DFT-PBE gives the (11-20) surface plane of wurtzite BN (film thickness 5.1 Å) a conduction band minimum below the vacuum level of 2.63 eV. In experiments on BN (cubic, F-43m), the electron affinity is -0.3 eV.